Computed values

Crystal, System, Method, Remark, a_iso(¹⁴N) [MHz], ¹⁴N dipolar HFCC A_dip (A∥ = A_iso + 2A_dip) [MHz], ¹⁴N nuclear quadrupole coupling constant [MHz], Quadrupole asymmetry parameter, net unpaired spin inside the atomic Voronoi polyhedron [electrons], s-projected spin magnetization within the atom's PAW sphere [electrons]
AlN, "pair made of a lithium dopant on an aluminum site and a lithium dopant on an aluminum site (LiAl–LiAl), charge -1, spin 1/2, about C1 symmetry, nucleus: N with 4 Al at 1.88 to 1.90 Å, 3.48 Å from the atom with the most spin", HSE06, the ground state is unsure, 4.88, 1.27, 0.20, 0.56, 0.022, 0.002